[GGA-PBEsol] tetragonal Sc2NbAlC (space group #123): lowest zone-center optical phonon frequency (negative if imaginary) = 175.1 cm-1
[r²SCAN] tetragonal Cs2PtF4Cl2 (space group #139), uniaxial [001] strain of +2%, laterally clamped: lowest zone-center optical phonon frequency (negative if imaginary) = 31.26 cm-1, average high-frequency dielectric constant = 2.634, mean long-wavelength refractive index = 1.623, extraordinary minus ordinary refractive index = 0.141